DFT results

formula & case & method & remark & minimum energy thermochemically required for the reaction at 0 K [eV] \\
\hline
gas-phase dissociative ionization e⁻ + MoO(Me-amd) → MoO + Me-amd⁺ (rearranged) + 2 e⁻ & Me-amd: N,N'-dimethylacetamidinato & r2SCAN-D4//ωB97X-D3(BJ) & not checked against measurements & 12.65 \\
dissociative electron capture by gaseous RhOF to give RhO⁻ and atomic fluorine & - & PBE0-D3(BJ)//ωB97X-D3(BJ) & not checked against measurements & 2.69 \\
gas-phase dissociative electron attachment e⁻ + AlMe2Et → AlMeEt⁻ + CH3 & - & CCSD(T)//ωB97X-D3(BJ) & not checked against measurements & 2.49 \\
the gas-phase dissociative ionization e⁻ + BMe3(OH2) → BMe2(OH2)⁺ + CH3 + 2 e⁻ & - & ωB97M-V//ωB97X-D3(BJ) & not checked against measurements & 8.83 \\
gas-phase dissociative electron attachment e⁻ + GeH3Ph → GeH2Ph⁻ + H & - & r2SCAN-D4//ωB97X-D3(BJ) & not checked against measurements & 1.67 \\
gas-phase dissociative electron attachment e⁻ + nPrNH2 → nPr + NH2⁻ & parent molecule: propylamine & r2SCAN-D4//ωB97X-D3(BJ) & not checked against measurements & 2.72 \\
dissociative attachment process e + ZrCl$_{2}$I → Cl⁻ + ZrClI in the gas phase & - & PBE0-D3(BJ)//ωB97X-D3(BJ) & not checked against measurements & 1.67 \\
dissociative (e,2e) reaction of gas-phase SbOCl$_{2}$ leading to neutral SbOCl and the Cl⁺ ion & - & r2SCAN-D4//ωB97X-D3(BJ) & not checked against measurements & 14.92 \\
gas-phase ion-pair formation e⁻ + PhNMe2 → C7H8N⁺ (SMILES C[N]c1ccccc1) + CH3⁻ + e⁻ & parent molecule: N,N-dimethylaniline & B2GP-PLYP-D3(BJ)//ωB97X-D3(BJ) & not checked against measurements & 10.52 \\
gas-phase ion-pair formation e⁻ + AsH(NMe2) → As(NMe2)⁺ + H⁻ + e⁻ & - & B2GP-PLYP-D3(BJ)//ωB97X-D3(BJ) & not checked against measurements; spin-contaminated & 9.17 \\
gas-phase DI channel e⁻ + ReO$_{2}$Cl → 2e⁻ + ReO$_{2}$⁺ + Cl & - & CCSD(T)//ωB97X-D3(BJ) & not checked against measurements; some of this molecule's thresholds have a large triples correction; a ground state's spin is unsure & 13.95 \\
gas-phase dissociative electron attachment e⁻ + Pt(acac) → Pt + acac⁻ & acac: acetylacetonato & ωB97M-V//ωB97X-D3(BJ) & not checked against measurements; a ground state's spin is unsure & 0.09 \\
dissociative electron capture by gaseous SbClBr to give SbCl⁻ and atomic bromine & - & PBE0-D3(BJ)//ωB97X-D3(BJ) & not checked against measurements & 1.26 \\
gas-phase dissociative ionization e⁻ + Al(SiMe3)Cl → AlCl + SiMe3⁺ + 2 e⁻ & - & B2GP-PLYP-D3(BJ)//ωB97X-D3(BJ) & not checked against measurements & 7.26 \\
polar dissociation of an isolated Pt(CO)$_{3}$ molecule to Pt(CO)$_{2}$⁻ and CO⁺ by electron impact & - & r2SCAN-D4//ωB97X-D3(BJ) & not checked against measurements & 13.87 \\
gas-phase ion-pair formation e⁻ + In(EtCp)Me2 → InMe2⁺ + EtCp⁻ + e⁻ & - & r2SCAN-D4//ωB97X-D3(BJ) & not checked against measurements & 6.69 \\
the gas-phase dissociative electron attachment e⁻ + SiMe2(NC4H8) → SiMe(NC4H8) + CH3⁻ & ligand: pyrrolidino & ωB97M-V//ωB97X-D3(BJ) & not checked against measurements & 1.89 \\
gas-phase dissociative electron attachment e⁻ + SiF4(py) → SiF3(py)⁻ (as loosely held pieces) + F & py: pyridine & B2GP-PLYP-D3(BJ)//ωB97X-D3(BJ) & not checked against measurements & 4.58 \\
gas-phase dissociative ionization e⁻ + MoO(NMe2)2 → Mo(NMe2)2⁺ + O + 2 e⁻ & - & r2SCAN-D4//ωB97X-D3(BJ) & not checked against measurements & 12.48 \\
the gas-phase dissociative ionization e⁻ + CoCl → Co + Cl⁺ + 2 e⁻ & - & r2SCAN-D4//ωB97X-D3(BJ) & not checked against measurements; the double hybrid and the other functionals disagree & 16.98 \\
dissociative (e,2e) reaction of gas-phase AlHFCl leading to neutral AlFCl and the H⁺ ion & - & B2GP-PLYP-D3(BJ)//ωB97X-D3(BJ) & not checked against measurements & 17.09 \\
the gas-phase dissociative electron attachment e⁻ + BOF → BF + O⁻ & - & B2GP-PLYP-D3(BJ)//ωB97X-D3(BJ) & not checked against measurements & 6.08 \\
gas-phase dissociative ionization e⁻ + Hf(NHMe)(OMe)3 → Hf(OMe)3 + NHMe⁺ (rearranged) + 2 e⁻ & - & B2GP-PLYP-D3(BJ)//ωB97X-D3(BJ) & not checked against measurements & 10.15 \\
gas-phase ion-pair formation e⁻ + Si(OEt) → Si⁻ + OEt⁺ (rearranged) + e⁻ & - & CCSD(T)//ωB97X-D3(BJ) & not checked against measurements & 9.46 \\
gas-phase dissociative ionization e⁻ + SnMe3(SiMe3) → SnMe2(SiMe3) + CH3⁺ + 2 e⁻ & - & ωB97M-V//ωB97X-D3(BJ) & not checked against measurements & 12.62 \\
gas-phase dissociative electron attachment e⁻ + WF5(OiPr) → WF4(OiPr)⁻ + F & - & PBE0-D3(BJ)//ωB97X-D3(BJ) & not checked against measurements & 3.35 \\
gas-phase dissociative ionization e⁻ + WOCl4(NHMe2) → WOCl3(NHMe2)⁺ + Cl + 2 e⁻ & - & r2SCAN-D4//ωB97X-D3(BJ) & not checked against measurements & 9.92 \\
gas-phase dissociative electron attachment e⁻ + MnCp2 → MnCp⁻ + Cp & - & ωB97M-V//ωB97X-D3(BJ) & not checked against measurements; a ground state's spin is unsure & 2.28 \\
the gas-phase dissociative electron attachment e⁻ + YCl2(SH) → YCl2 + SH⁻ & - & ωB97M-V//ωB97X-D3(BJ) & not checked against measurements & 1.79 \\
dissociative attachment process e + SeHBr → Br⁻ + SeH in the gas phase & - & CCSD(T)//ωB97X-D3(BJ) & not checked against measurements & -1.23 \\
the gas-phase dissociative electron attachment e⁻ + (COF)2 → CFCFO + O⁻ & parent molecule: oxalyl fluoride & CCSD(T)//ωB97X-D3(BJ) & not checked against measurements; a ground state's spin is unsure & 6.25 \\
dissociative attachment process e + AlH$_{2}$Cl → H⁻ + AlHCl in the gas phase & - & PBE0-D3(BJ)//ωB97X-D3(BJ) & not checked against measurements & 2.76 \\